| Compound | Theory | Ti-N distance in the transition state (breaking bond) [Å] | Magnitude of the transition state's imaginary frequency (rigid slab) [cm-1] | Net Bader charge on the adsorbate in the transition state [e] | Zero-point correction to the forward barrier [eV] |
|---|---|---|---|---|---|
| the reaction Ti(NH2)Cl4* → TiCl4* + NH2* on N/Ti-terminated TiN(100) | rev-vdW-DF2 | 2.95 | 167 | -1.26 | -0.01 |